Simulation summary

Calculations on NaBa2SbO in P4/mmm with r2SCAN yield a formation enthalpy of -1.75 eV atom⁻¹.
With HSE06, we obtain for rhombohedral Ba₂Ca₃Ge in R3̄m, #166 a formation enthalpy of -0.09 eV atom⁻¹.
With r2SCAN, we obtain for Cs2NaInCl4 in P2/m a formation enthalpy of -1.83 eV atom⁻¹.
With RPA@r2SCAN, we obtain for tetragonal MoIr₂Cu in P4/mmm, #123 a formation enthalpy of -0.09 eV atom⁻¹.
With MS0, we obtain for monoclinic Sn₂PbSi in C2, #5 a formation enthalpy of 0.20 eV atom⁻¹.
With SOGGA11, we obtain for monoclinic YDS in P2₁/m, #11 (remark: doubtful: it includes the strain energy of another functional's geometry) a formation enthalpy of -2.92 eV atom⁻¹.
Calculations on tetragonal lithium strontium orthosilicate in I4̄2m, #121 with HSE06 yield a formation enthalpy of -2.76 eV atom⁻¹.
Calculations on monoclinic lanthanum aluminum oxide in P2₁/m, #11 with PBEsol yield a formation enthalpy of -3.34 eV atom⁻¹. Experiment gives La2Al2O6 (R-3c) a formation enthalpy of -3588 kJ/mol (298 K).
Calculations on monoclinic Cs₂SrSn₂S₄ in C2/m, #12 with LDA (remark: doubtful: it includes the strain energy of another functional's geometry) yield a formation enthalpy of -1.21 eV atom⁻¹.
Calculations on MgCd2PbSSe3 in Pm with r2SCAN yield a formation enthalpy of -0.85 eV atom⁻¹.
Calculations on orthorhombic Fe₆Sn₃Si₂Ge in Immm, #71 with r2SCAN yield a formation enthalpy of 0.44 eV atom⁻¹.
With LDA, we obtain for Zn3SSe2 in Cmc21 (remark: doubtful: it includes the strain energy of another functional's geometry) a formation enthalpy of -0.73 eV atom⁻¹.
Calculations on tetragonal Ta₂Pt₃ in I4/mmm, #139 with optB86b-vdW yield a formation enthalpy of -0.63 eV atom⁻¹.
With r2SCAN, we obtain for monoclinic KRbTl₂O₂ in Cm, #8 a formation enthalpy of -1.09 eV atom⁻¹.
Calculations on tetragonal NbCoRuSi₂ in I4̄m2, #119 with RPA@PBEsol (remark: doubtful: it includes the strain energy of another functional's geometry) yield a formation enthalpy of -0.40 eV atom⁻¹.
With r2SCAN, we obtain for monoclinic Pt₄Pd₄MgCd in C2/m, #12 a formation enthalpy of -0.30 eV atom⁻¹.
With r2SCAN, we obtain for monoclinic SbFeO₃ in Pm, #6 (remark: not the ground state) a formation enthalpy of -1.40 eV atom⁻¹.
With r2SCAN, we obtain for monoclinic Cs₂BaCd₂O₄ in C2/m, #12 a formation enthalpy of -1.60 eV atom⁻¹.
Calculations on CsMgBeI5 in P1 with r2SCAN yield a formation enthalpy of -1.30 eV atom⁻¹.
Calculations on ZrHfAlC in P-3m1 with MACE-MPA-0 (machine-learned potential) yield a formation enthalpy of -0.72 eV atom⁻¹.
With PET-OMat-S (machine-learned potential), we obtain for monoclinic Mg₂HfZrN₄ in P2/m, #10 a formation enthalpy of -1.48 eV atom⁻¹.
With HSE06, we obtain for HfNbV4 in F-43m a formation enthalpy of 0.01 eV atom⁻¹.
Calculations on monoclinic GaAlB₂Sb₄ in Cm, #8 with HSE06 yield a formation enthalpy of 0.15 eV atom⁻¹.
Calculations on Sc3Rh2Ag in P4/mmm with r2SCAN yield a formation enthalpy of -0.82 eV atom⁻¹.